Within PBEsol on HSE06 geometries, N on Si's site next to S on Si's site in diamond cubic Si in Fd-3m (charge 0, spin 1/2, about C3v symmetry, nucleus: Si with 4 Si at 2.35 to 2.38 Å, 3.8 Å from the atom with the most spin, mean of 6 alike) (remark: the cell is far too small for this state; sensitive to the k-mesh; the isotropic part lacks core polarization) is found to have an isotropic part of the ²⁹Si hyperfine tensor of -13.1 MHz and an anisotropic part b of the silicon-29 hyperfine interaction (where A∥ = a + 2b) of -0.56 MHz.